Compound & Space group & Case & Method & Remark & Result \\
\hline
PbGe2F6 & C2/m, No. 12 & Pb_i^{×} defect, periodic cell with 36 atoms & DFT-HSE06 & - & theoretical largest gap near EF 1.547 eV; theoretical gap between the highest occupied and lowest unoccupied levels 1.208 eV \\
Mg6CuGa2 & P-62m & neutral Mg vacancy (12-fold site), 27-atom cell, from the pure elements & DFT (LDA) & - & formation energy E_f 1.05 eV \\
SrRhAuGa2 & P4/nmm, No. 129 & Ga_Sr^{×} defect, periodic cell with 30 atoms & DFT-HSE06 & - & density of states within about 0.4 eV of the Fermi energy 0.339 states/eV per atom \\
Cs3KIn6 & I-4m2 & - & PET-OMat-S (machine-learned potential) & - & heat of formation -0.14 eV/atom \\
CsTiSeS2 & P-1, No. 2 & - & DFT-r2SCAN & - & heat of formation -1.45 eV/atom \\
auricupride (AuCu3) & - & Zn_Cu defect, substituted fraction x = 1/24 & DFT (LDA) & doubtful: it includes the strain energy of another functional's geometry & ΔE_sub -0.50 eV \\
PtSe & P42/m, No. 84 & - & DFT-r2SCAN & - & theoretical band gap 0.25 eV \\
TiSn3S6Te2 & P3m1, No. 156 & Te_i^{×} defect, periodic cell with 36 atoms & HISS & doubtful: the cells may differ in a second way, such as a distortion that only some of them made, so their differences needn't come from the stated change & density of states within about 0.4 eV of the Fermi energy 0.256 states/eV per atom \\
SrV2P4O14 & P-1 & - & DFT-HSE06 & - & theoretical gap between the highest occupied and lowest unoccupied levels 3.222 eV; maximum site-projected spin moment 1.653 Bohr magnetons \\
ZrIrCu & Cmcm & (100) surface, 6.3 Å film & HSE03 & doubtful: it includes the strain energy of another functional's geometry & surface energy σ 2.02 J/m² \\
L12 Ni3Fe & Pm-3m & Si substituting for Ni, 1 in 24 & DFT-r2SCAN & - & density of states within about 0.4 eV of the Fermi energy 0.664 states/eV per atom; spin polarization around the Fermi energy -56.98 %; net spin magnetisation per cell 40.77 Bohr magnetons; maximum site-projected spin moment 3.228 Bohr magnetons \\
Cu3AsS4 & P-43m & In substituting for As, 1 in 4 & PET-OMAD-S (machine-learned potential) & - & ΔE_sub -1.26 eV \\
Ga7PAs6 & R3m & neutral Ga-on-As antisite (site 6 of 6), 42-atom cell, from the pure elements & vdW-DF3-opt1 & doubtful: it includes the strain energy of another functional's geometry & formation energy E_f 1.81 eV \\
Zr2AuC & Cmcm & (001) surface, 9.3 Å film & DFT-r2SCAN & - & mean distance to the closest neighbouring atom 2.405 angstrom; z_max − z_min of the slab's atomic positions 7.066 angstrom; shortest interatomic distance 2.250 angstrom \\
TaW4Mo & P21/m, No. 11 & (010)-oriented surface, slab thickness = 8.9 Å & MACE-MPA-0 (machine-learned potential) & - & surface energy σ 3.14 J/m² \\
Ta3Cr & P4/mmm, No. 123 & (110)-oriented surface, slab thickness = 4.5 Å & DFT-r2SCAN & - & mean distance to the closest neighbouring atom 2.535 angstrom; z_max − z_min of the slab's atomic positions 2.092 angstrom; shortest interatomic distance 2.469 angstrom \\
Pd8AuSn2 & C2/m, No. 12 & - & PET-OMAD-S (machine-learned potential) & - & modulus of rigidity (Hill average) 44.05 GPa; polycrystalline Young's modulus (Hill) 121.2 GPa; polycrystalline Poisson's ratio ν (Hill average) 0.376; longitudinal sound speed in the polycrystalline material 4.238 km s⁻¹; polycrystalline shear wave velocity 1.889 km s⁻¹; θD^el 253.3 K \\
Ti2CuAl3 & P63/mmc, No. 194 & - & DFT-PBEsol & - & total magnetic moment per atom 0.10 μB per atom \\
Zr2IrPt3Si4 & P-4m2 & neutral Si interstitial, 40-atom cell, from the pure elements & r2SCAN-L & doubtful: it includes the strain energy of another functional's geometry & formation energy E_f 3.53 eV \\
Au3Ag2In3 & P63/mcm, No. 193 & - & DFT-PBEsol & - & heat of formation -0.16 eV/atom \\
CuFeSb & R-3m, No. 166 & Mo_Fe defect, substituted fraction x = 1/8 & DFT-PBEsol & - & density of states within about 0.4 eV of the Fermi energy 0.785 states/eV per atom; spin polarization around the Fermi energy -29.47 %; net spin magnetisation per cell 12.12 Bohr magnetons; maximum site-projected spin moment 1.846 Bohr magnetons \\
Ti5MoRu4 & P4/mmm, No. 123 & - & optPBE-vdW & doubtful: it includes the strain energy of another functional's geometry & heat of formation -0.62 eV/atom \\
Ti2TaNb8 & C2/m & - & BEEF-vdW & - & density of states within about 0.4 eV of the Fermi energy 1.507 states/eV per atom \\
Ca2Pd4ZnGe3 & P-4m2, No. 115 & Ag_Pd defect (site 1 of 3), substituted fraction x = 1/16 & DFT-HSE06 & - & ΔE_sub 1.47 eV \\